Simulation summary

amorphous InGaZnO4 of low density (5.53 g/cm³), O atom (bonded to 3 In; 2.89 Å from the defect) at an O vacancy (charge +2; the missing O was bonded to 3 In and 1 Ga; nearest metals Ga at 2.1 Å, In at 2.3 Å, In at 2.6 Å, In at 2.6 Å and Ga at 3.3 Å) by DFT-r2SCAN (remark: not checked against measurements; a learned potential made the glass; includes a lasting rearrangement of the glass; without the cell's charged background, about 0.2 eV higher per unit of positive charge; with the core hole its sign may differ) -> initial-state O 1s binding-energy shift (relative to its element's mean in the defect-free film) -0.07 eV, initial-state O 1s binding-energy shift (relative to the same atom without the defect) 0.34 eV